Calculated properties

According to HSE06, a scandium-for-zirconium substitution in monoclinic ZrO2 (remark: the host may rearrange around Sc_Zr(+1)) has a net spin moment (charge +1) of 2 μB.